According to r2SCAN, F segregated to the coincidence interface between Ir(111) and N-terminated wurtzite AlN(000-1) (lowest-energy interstitial position, area per solute 0.77 nm², commensurate at 4:3 surface cells, twist angle of 30°, in-plane strains of 1% and 1% in AlN) (remark: not checked against measurements; an idealized interface, with no sites tried inside the AlN) has a segregation energy ΔE<sub>seg</sub> from a bulk Ir substitutional site (negative if bound) of -3.34 eV.
According to r2SCAN, P at the Ir/α-Al<sub>2</sub>O<sub>3</sub> coincidence phase boundary, (111) plane of Ir against the Al-terminated (0001) plane of α-Al<sub>2</sub>O<sub>3</sub> (most open Ir site substituted (one solute per 0.77 nm²), 3:1 commensurate cells, misorientation 30°, Al<sub>2</sub>O<sub>3</sub> strains -1.1% and -1.1%) (remark: not checked against measurements; an idealized interface, with no sites tried inside the Al2O3; the cell's two interfaces act on each other across the thin layer) has a segregation energy ΔE<sub>seg</sub> from a bulk Ir substitutional site (negative if bound) of -1.27 eV.
At the r2SCAN level, In solute atom at the [001] symmetric tilt Σ5 (210) grain boundary in face-centred cubic Ir (substituted for the most compressed Ir atom, one solute atom per 0.83 nm² of grain boundary) (remark: this method missed its lab check) shows a segregation energy ΔE<sub>seg</sub> from a bulk Ir substitutional site (negative if bound) of -0.04 eV.
At the RPBE level, Ta at the metal/ceramic-type coincidence boundary joining Ir(111) to the Si-terminated (111) face of 3C-SiC (A = 0.77 nm² per solute, coincidence lattice of 4:3 surface meshes, azimuthal rotation 30°, SiC strained by 1.9% and 1.9%) (remark: not checked against measurements; an idealized interface, with no sites tried inside the SiC) shows a solute segregation energy to the lowest-energy site from a substitutional site in bulk Ir (negative if bound) of -0.15 eV.